DFT results

Ba<sub>2</sub>PbSb<sub>2</sub>O<sub>8</sub> (R-3m, rhombohedral), (10-11) slab
functional: r2SCAN meta-GGA
surface energy: 0.36 J/m²

CsCl-type FeCo, (211) slab
functional: RPBE
surface energy: 2.30 J/m²